Calculated properties

Pd4H3 (R-3m); isotropic Eliashberg theory in PBEsol; superconducting temperature by isotropic Eliashberg theory: 1.6 K
Ti4CN3 (Pm-3m); isotropic Eliashberg theory in PBEsol; superconducting temperature by isotropic Eliashberg theory: 3.6 K
thallium monoselenide (R-3m); isotropic Eliashberg theory in r²SCAN; superconducting temperature by isotropic Eliashberg theory: 0.2 K
YGe (Pnma); isotropic Eliashberg theory in PBEsol; superconducting temperature by isotropic Eliashberg theory: 0.0 K
ordered BaMg0.25Cd0.75 (Im-3m); isotropic Eliashberg theory in PBEsol; superconducting temperature by isotropic Eliashberg theory: 0.2 K
CaRh6BeSi3 (P-6m2); isotropic Eliashberg theory in PBEsol; superconducting temperature by isotropic Eliashberg theory: 0.0 K
NiAs-type platinum monobismuthide; isotropic Eliashberg theory in PBEsol; superconducting temperature by isotropic Eliashberg theory: 0.5 K; vs experiment: superconducting temperature = 1.21 K (B8_1)
TiMoB (Cmcm); isotropic Eliashberg theory in PBEsol; superconducting temperature by isotropic Eliashberg theory: 0.0 K
cubic Laves phase HfMo2; isotropic Eliashberg theory in PBEsol; superconducting temperature by isotropic Eliashberg theory: 0.0 K; vs experiment: HfMo2 (hP24 (Ni2Mn type), P63/mmc): superconducting temperature = 0.05 K
Sr2Rh5B4 (Fmmm); isotropic Eliashberg theory in PBEsol; superconducting temperature by isotropic Eliashberg theory: 4.7 K
Ca3Au5 (P-62m); isotropic Eliashberg theory in PBEsol; superconducting temperature by isotropic Eliashberg theory: 0.0 K
La2Ga2Te (P63/mmc); isotropic Eliashberg theory in PBEsol; superconducting temperature by isotropic Eliashberg theory: 0.0 K
RaAg2 (I41/amd); isotropic Eliashberg theory in PBEsol; superconducting temperature by isotropic Eliashberg theory: 0.0 K
MgRh6BeP3 (P-6m2); isotropic Eliashberg theory in PBEsol; superconducting temperature by isotropic Eliashberg theory: 0.0 K
Mg2Ir3Ge (Cmmm); isotropic Eliashberg theory in PBEsol; superconducting temperature by isotropic Eliashberg theory: 0.0 K
TaMoN (P4/nmm); isotropic Eliashberg theory in PBEsol; superconducting temperature by isotropic Eliashberg theory: 0.3 K